Computed values

When S diffusion in Mo (bulk) is calculated with GGA-PBEsol (remark: the same calculation in r2SCAN missed its lab check), the relative energy of substitutional S, referenced to the most stable S state there is 0.00 eV and the energy penalty for S as an interstitial or interstitialcy relative to its most stable state there is 2.84 eV.

When grain boundary diffusion of S along the Σ5 (310)[001] symmetric tilt grain boundary in fcc Ir is calculated with RPBE (remark: the same calculation in r2SCAN missed its lab check), the relative energy of substitutional S, referenced to the most stable S state there is 0.44 eV and the energy penalty for S as an interstitial or interstitialcy relative to its most stable state there is 0.00 eV.

We ran r²SCAN on S diffusion along the Σ27 (115)[1-10] symmetric tilt grain boundary in fcc Cu (remark: this method missed its lab check) and found that its relative energy of substitutional S, referenced to the most stable S state there is 0.00 eV, its energy difference between the substitutional S–vacancy pair on Cu sites and the most stable state of S there is 0.43 eV and its energy penalty for S as an interstitial or interstitialcy relative to its most stable state there is 0.39 eV.

When S diffusion along the coincident-site Cu(111)/SiO2(0001) heterointerface (O-terminated α-quartz SiO2) (surface cell ratio 4:1, misorientation 0°, ε1 = 2.8% and ε2 = 2.8% in SiO2) is calculated with r²SCAN (remark: this method missed its lab check; an idealized interface), the relative energy of substitutional S, referenced to the most stable S state there is 0.00 eV, the energy difference between the substitutional S–vacancy pair on Cu sites and the most stable state of S there is 0.00 eV and the energy penalty for S as an interstitial or interstitialcy relative to its most stable state there is 0.40 eV.